## Ni6Zn2Ge (P-62m), (10-10) surface, 5.9 Å film
PET-OMat-S (machine-learned potential) results
E_surf: 1.7 J m-2

## IrSbP(010) surface (#14), 9.3 Å thick film
LDA results
remark: doubtful: it includes the strain energy of another functional's geometry
E_surf: 1.7 J m-2